First-principles data

formula & space group & case & functional & atomic volume [Å3/atom] \\
\hline
TiAu$_4$ & I4/m & +1% [100] uniaxial strain & DFT (r2SCAN) & 17.0 \\
BeAg2SiTe4 & I-42m & - & MACE-MPA-0 (machine-learned potential) & 28.9 \\
Y$_2$AsBi & P4/mmm & - & MACE-MPA-0 (machine-learned potential) & 28.5 \\
Co$_2$Mo$_2$Si$_3$Ge & P4mm & - & r2SCAN+rVV10 & 12.4 \\